DFT results

2H-tungsten(IV) selenide, neutral vacancy on the tungsten sublattice (V_W), 24 atoms per supercell by PBE+D3(BJ) -> average nearest-neighbor outward relaxation at the defect site -0.037 Å, largest displacement of a host atom 0.051 Å
HfO5W [Pm, monoclinic], neutral vacancy on the oxygen sublattice (V_O) (site 4 of 5), 28 atoms per supercell by DFT-PBE -> average nearest-neighbor outward relaxation at the defect site 0.248 Å, largest displacement of a host atom 1.084 Å
Li2O6TeZr [R3, rhombohedral], neutral vacancy on the zirconium sublattice (V_Zr), 40 atoms per supercell by DFT-PBEsol -> average nearest-neighbor outward relaxation at the defect site 0.140 Å, largest displacement of a host atom 0.965 Å
C2SiW [P63mc, hexagonal], neutral vacancy on the tungsten sublattice (V_W), 32 atoms per supercell by DFT-PBEsol -> average nearest-neighbor outward relaxation at the defect site 0.093 Å, largest displacement of a host atom 0.107 Å
ordered Ge0.5Si2.5N4 [Pm, monoclinic], neutral vacancy on the silicon sublattice (V_Si) (site 1 of 5), 28 atoms per supercell by DFT-PBE -> average nearest-neighbor outward relaxation at the defect site 0.131 Å, largest displacement of a host atom 0.193 Å
ordered Sn0.5Ge0.5HfO4 [Cmm2, orthorhombic], neutral vacancy on the hafnium sublattice (V_Hf) (site 2 of 2), 24 atoms per supercell by DFT-PBE -> average nearest-neighbor outward relaxation at the defect site 0.118 Å, largest displacement of a host atom 0.163 Å
Al3Ga2InN6 [P3m1, trigonal], neutral vacancy on the gallium sublattice (V_Ga) (site 1 of 2), 48 atoms per supercell by DFT-PBE -> average nearest-neighbor outward relaxation at the defect site 0.192 Å, largest displacement of a host atom 0.213 Å
ordered In0.5Al1.5O3 [R3, rhombohedral], neutral vacancy on the oxygen sublattice (V_O) (4-fold site), 40 atoms per supercell by DFT-PBEsol -> average nearest-neighbor outward relaxation at the defect site -0.053 Å, largest displacement of a host atom 0.516 Å